At the DFT (PBEsol) level, ScHfZn2 (Fm-3m) shows a volume of 17.6 Å³ per atom.
According to r²SCAN+rVV10, MnGeS4 (C2/m, no. 12) has a density of states within about 0.2 eV of the Fermi level of 0.117 states/eV per atom, a spin polarisation near the Fermi level of 11.21 % and a largest spin moment on one atom of 3.062 μB.
According to DFT (r2SCAN), P at the O position in K2H6PbO6 (R-3, no. 148) (1 in 24) has a net spin moment of the cell of 1 μB.
At the EV93 level, the (11-20) Hf2PbC MAX phase surface (8.3 Å film) shows a work function of 3.26 eV.
At the PBEsol+SOC level, Se substituting for Br in AcOBr (P4/nmm) (25% Se) (remark: doubtful: the moment doesn't fit the electron count, so bands are partly filled on this k-mesh) shows a net spin moment of the cell of 0.868 μB, a largest spin moment on one atom of 0.350 μB and a largest orbital moment on one atom, in size of 0.034 μB.
According to hybrid DFT (HSE06), the (110) NiAl4 surface (I4/mmm, no. 139) (7.8 Å film) has a calculated band gap of 0.00 eV.
According to DFT (r2SCAN), Zr at the Hf position in NaLaHf2O6 (Imm2, no. 44) (1 in 8) has a lattice constant a of 5.772 Å, a lattice constant b of 8.051 Å, a lattice constant c of 5.725 Å, a mean distance from the doped site to its 6 nearest neighbours of 2.093 Å and a change in volume per atom of 0.235 %.
At the TASK level, a 2D slab of TaMoS4 (Pc, no. 7) (2 layers) shows a density of states within about 0.2 eV of the Fermi level of 0.422 states/eV per atom.
At the r²SCAN+SOC level, BaMg6Zn4 (P-6m2, no. 187) shows a density of states within about 0.4 eV of the Fermi level of 0.385 states/eV per atom.
According to hybrid DFT (HSE06), the (001) BiF3 surface (Cmcm, no. 63) (10.9 Å film) has an electron affinity of 3.11 eV.
According to DFT (PBEsol), Sc at the Ge position in β-Ge3N4 (1 in 12) (remark: doubtful: the moment doesn't fit the electron count, so bands are partly filled on this k-mesh) has a net spin moment of the cell of 0.837 μB and a largest spin moment on one atom of 0.165 μB.
According to MACE-MPA-0 (machine-learned potential), the (11-20) SrZn3 surface (R-3m, no. 166) (8.6 Å film) has a surface energy of 0.73 J/m².
At the PBEsol+SOC level, TaNbGe4 (C2/m, no. 12) shows a density of states within about 0.2 eV of the Fermi level of 0.290 states/eV per atom.
At the r²SCAN+rVV10 level, LaPtCu4 (P-6m2, no. 187) shows a density of states within about 0.4 eV of the Fermi level of 0.446 states/eV per atom.
At the DFT (PBEsol) level, CaSn2Te3 (Immm) shows a volume of 31.4 Å³ per atom.
According to DFT (r2SCAN), the (11-20) BaLaPd2P2 surface (P-3m1, no. 164) (10.5 Å film) has a surface energy of 1.14 J/m².